Within DFT-r2SCAN, Cs3TaO4 (Pnma) is found to have a bulk modulus B0 of 27 GPa.